chlorine interstitial (Cl_i) in amorphous In-Ga oxide with In:Ga = 1:5, site-averaged | HISS (remark: a learned potential made the glass; not checked against measurements; a lower hop is often missed; one hop doesn't show how mobile it is) | minimum migration barrier for a single Cl hop in the -1 charge state: 1.36 eV
the second transition state in the aqueous cleavage of the Ge-Si bond of GeH2(OH)-SiH3 (a cluster model of SiGe) by water (helped by NH3), 3 further explicit waters, etchant at 1 mol/L, direct path with no adduct; at this point: H transfer | ωB97M-V/SMD//B3LYP-D4 | intrinsic atomic orbital partial charge on the central germanium atom: 1.14 e | intrinsic atomic orbital (IAO) charge of the departing silicon: -0.04 e
interstitial H in amorphous In-Si oxide (In:Si = 14:1), charge +1, as a hydroxyl whose O is bonded to In at 2.12 Å, In at 2.22 Å, with the next O 1.69 Å from H | DFT-r2SCAN (remark: a learned potential made the glass; this method's wavenumbers just missed their lab check) | harmonic ν(O-H): 3118 cm-1 | length of the O–H bond: 0.994 Å | QTAIM charge of H: 0.62 e
Al(CH$_3$)$_2$/RuAl(100) (Al-terminated) with 3.1 Cp/nm² preadsorbed, 1.61 nm² surface supercell | rev-vdW-DF2 (remark: this method missed its lab check on clean surfaces; an adsorbed state may be short-lived; the clean surface's cell may differ in width; it binds differently on the clean surface) | adsorption energy relative to that on the clean surface (positive = destabilized): 0.19 eV